| compound | symmetry | case | theory | remark | surface energy γ [J/m^2] |
|---|---|---|---|---|---|
| Y2PdCuAl4 | Amm2 | (010) surface, 4.2 Å film | HSE | doubtful: it includes the strain energy of another functional's geometry | 1.50 |
| CaCu₄Zn₂(101) | I4/mmm, tetragonal | 3.9 Å thick layer | r²SCAN | - | 1.39 |
| Ni₂AuCu₈(001) | C2/m, monoclinic | 11.0 Å thick layer | HSE | doubtful: it includes the strain energy of another functional's geometry | 1.87 |
| ilmenite-type NaMnCl₃(101̄1) | - | 16.2 Å thick layer | r2SCAN+rVV10 | doubtful: it includes the strain energy of another functional's geometry | 0.39 |
| Mg5HfAu6 | C2/m | (100) surface, 7.0 Å film | HSE | doubtful: it includes the strain energy of another functional's geometry | 0.87 |
| PtCu₄(001) | I4/m, tetragonal | 7.4 Å thick layer | PET-OMAD-S (machine-learned potential) | - | 1.87 |
| MnPd₂Ga(100) | I4/mmm, tetragonal | 5.9 Å thick layer | HSE | doubtful: it includes the strain energy of another functional's geometry | 1.30 |
| Ta₂Mo₃(110) | P4/mmm, tetragonal | 9.0 Å thick layer | HSE | doubtful: it includes the strain energy of another functional's geometry | 3.06 |
| CaZn₂AlSi(100) | Imm2, orthorhombic | 12.0 Å thick layer | HSE | doubtful: it includes the strain energy of another functional's geometry | 0.99 |
| MgLaNi2Si2 | P-3m1 | (11-20) surface, 8.2 Å film | SevenNet-l3i5 (machine-learned potential) | - | 1.11 |
| SnTiO₃(010) | P2₁/m, monoclinic | 3.7 Å thick layer | MS1 | doubtful: it includes the strain energy of another functional's geometry | 0.34 |
| Au₂SnBi(100) | Pmmn, orthorhombic | 8.8 Å thick layer | HISS | doubtful: it includes the strain energy of another functional's geometry | 0.65 |
| V3Cr2Ru | P4/mmm | (101) surface, 5.5 Å film | HSE | doubtful: it includes the strain energy of another functional's geometry | 3.55 |
| anticotunnite Li₂O(010) | - | 7.7 Å thick layer | GGA-PBEsol | - | 0.88 |
| Hf5N4 | I4/m | (100) surface, 3.5 Å film | GGA-PBEsol | - | 2.38 |
| ZrIrP(101̄0) | P6̄2m, hexagonal | 5.5 Å thick layer | r²SCAN | - | 2.16 |
| MgY₂Sc(110) | P4mm, tetragonal | 14.9 Å thick layer | HSE | doubtful: it includes the strain energy of another functional's geometry | 1.00 |
| IrRh₂CoAl₄(101̄0) | R3̄m, rhombohedral | 6.0 Å thick layer | GGA-PBEsol | - | 2.54 |
| SnO₂(001) | Fd3̄m, cubic | 11.2 Å thick layer | LAK | doubtful: it includes the strain energy of another functional's geometry | 1.08 |
| CoCu₄(0001) | R3̄m, rhombohedral | 10.3 Å thick layer | r²SCAN | - | 1.53 |
| LaScTiIr2 | I-4m2 | (100) surface, 8.5 Å film | optB86b-vdW | doubtful: it includes the strain energy of another functional's geometry | 1.57 |
| LaAu₂Ag₂(100) | I4/mmm, tetragonal | 4.0 Å thick layer | DFT-LDA | doubtful: it includes the strain energy of another functional's geometry | 1.25 |
| AuInSn(110) | F4̄3m, cubic | 4.7 Å thick layer | HSEsol+SOC | doubtful: it includes the strain energy of another functional's geometry | 0.75 |
| NpH2 | Fm-3m | (111) surface, 11.8 Å film | CHGNet 0.3.0 (machine-learned potential) | not the ground state | 0.63 |